Calculated properties

Formula	Symmetry	System	Theory	Result
MgTe3	P-421m	-1% biaxial strain in the (001) plane	PBEsol	strain energy 1.969 meV atom⁻¹; mean in-plane stress (negative in compression) -0.966 GPa
Ge<sub>2</sub>Sb<sub>2</sub>Te<sub>5</sub>	Cm	ε_[001] = -2.4%, uniaxial	PET-OMat-S (machine-learned potential)	strain energy 3.353 meV atom⁻¹; uniaxial stress (tension positive) -1.395 GPa
HfVS<sub>4</sub>	-	ultrathin sheet, +1.6% in-plane uniaxial strain perpendicular to the shortest lattice vector, other dimensions fixed	SevenNet-l3i5 (machine-learned potential)	strain energy 1.376 meV atom⁻¹; 2D uniaxial stress σ (positive in tension) 0.806 N/m
LaY2	P-6m2	+1.2% uniaxial strain along [11-20]	PET-OMAD-S (machine-learned potential)	strain energy 0.579 meV atom⁻¹; uniaxial stress (tension positive) 0.443 GPa